monoclinic ZrO<sub>2</sub> in #14, Si incorporated on the Zr sublattice next to Nb incorporated on the Zr sublattice, charge -1, spin 1, about C1 symmetry, nucleus: Zr with 7 O at 2.07 to 2.26 Å, 3.45 Å from the atom with the most spin
functional: DD-PBE0 on HSE06 geometries
remark: not checked against measurements
C<sub>Q</sub>(⁹¹Zr): -19.4 MHz

HfZrO4 in Pc, Mg on Hf's site next to W on Hf's site, polar orthorhombic phase, Hf and Zr in alternate (001) planes, charge -1, spin 1/2, about C1 symmetry, nucleus: Zr with 7 O at 2.02 to 2.26 Å, 3.44 Å from the atom with the most spin
functional: r2SCAN on HSE06 geometries
remark: not checked against measurements; the sign means little, as η is near 1
C<sub>Q</sub>(⁹¹Zr): -21.9 MHz